{"compound": "ordered CdS₀.₂₅Te₀.₇₅", "space_group": "#31", "method": "Stillinger-Weber (force field)", "shear modulus (Hill average) [GPa]": 23.47, "Young's modulus (Hill average) [GPa]": 60.24, "highest zone-centre vibration of the computed cell [cm⁻¹]": 337.8, "Poisson's ratio (Hill average)": 0.283, "longitudinal speed of sound in a polycrystal [km/s]": 3.689, "transverse speed of sound in a polycrystal [km/s]": 2.029}
{"compound": "Pt₃Se₄S₄", "space_group": "#146", "method": "MACE-MPA-0 (machine-learned potential)", "remark": "doubtful: the cell is unstable against strain in DFT", "shear modulus (Hill average) [GPa]": 35.24, "Young's modulus (Hill average) [GPa]": 89.35, "Poisson's ratio (Hill average)": 0.268, "longitudinal speed of sound in a polycrystal [km/s]": 3.757, "transverse speed of sound in a polycrystal [km/s]": 2.116, "elastic Debye temperature [K]": 259.3}
{"compound": "Pt4Cu", "space_group": "I4/m", "method": "MACE-MPA-0 (machine-learned potential)", "shear modulus (Hill average) [GPa]": 63.51, "Young's modulus (Hill average) [GPa]": 174.3, "elastic constant C11 [GPa]": 297.9, "elastic constant C12 [GPa]": 186.4, "elastic constant C13 [GPa]": 199.2, "elastic constant C33 [GPa]": 279.3}
{"compound": "ordered Mo₂Si₀.₇₅Ge₀.₂₅", "space_group": "#89", "method": "PET-MAD-S 1.6 (machine-learned potential)", "shear modulus (Hill average) [GPa]": 116.6, "Young's modulus (Hill average) [GPa]": 294.6, "highest zone-centre vibration of the computed cell [cm⁻¹]": 455.6, "energy of mixing from Mo2Si and Mo2Ge in the I4/mcm structure [meV/atom]": 1.403, "Poisson's ratio (Hill average)": 0.264, "longitudinal speed of sound in a polycrystal [km/s]": 6.426}